{"formula": "TiCoBi", "sg": "F-43m", "xc": "GGA-PBEsol", "static εr": 33.6}
{"formula": "ordered Sc0.5In0.5N", "sg": "#166", "xc": "GGA-PBEsol", "static εr": 42.4}